Calculated properties

G0W0@r2SCAN (with r2SCAN's spin-orbit coupling added) gives orthorhombic Be1 O3 Zn2 (space group Imm2) a smallest vertical gap minus band gap by single-shot GW including spin-orbit effects of 0.00 eV. r2SCAN meta-GGA gives orthorhombic Ge1 O6 Si2 (space group Ibam) a net magnetic moment μ of 0.00 μ_B/atom. r2SCAN, against HSE06's band edges gives the point defect Bi_Sr in monoclinic Ga6 O14 Sr5 (space group P2_1/c) an EC − ED of 0.84 eV, an energy of the defect's acceptor level (E_VBM = 0) of 4.02 eV and an energy separation between the deepest defect level and the nearest band edge of 0.84 eV. PET-MAD, by classical dynamics at 300 K predicts that orthorhombic B6 Nb2 Ti3 (space group Cmmm) (temperature: 1600) has a linear CTE at 300 K (MD, universal potential) of 7.4 ppm/°C. r2SCAN meta-GGA gives Sr12LaLu23O48 (space group Cm) a theoretical Eg of 3.43 eV. r2SCAN meta-GGA gives hexagonal Ag1 C2 Ga1 Ti4 (space group P-6m2) a ΔHf of -0.69 eV/atom. r2SCAN+rVV10 predicts that the (10-10) surface of CaCdSeS (space group P3m1) has a surface energy of 0.56 J m-2. G0W0@r2SCAN gives B3 beryllium sulphide a theoretical G₀W₀ quasiparticle band gap of 4.89 eV. In the lab, BeS (F-43m) shows a band gap of 5.5 eV. r2SCAN meta-GGA gives the tetragonal Ge1 Ni6 Ti1(001) surface (space group P4/mmm) (non-spin-polarized) a surface energy of 2.27 J m-2. r2SCAN meta-GGA predicts that the tetragonal Ca1 Mg6 Y1(112) surface (space group P4/mmm) has a surface energy of 0.85 J m-2. r2SCAN+U gives ZnCoSi2O6 (space group C2/c) a ΔHf of -2.47 eV/atom. r2SCAN+rVV10 predicts that rhombohedral Bi3 Se2 (space group R-3m) has a ΔHf of -0.22 eV/atom.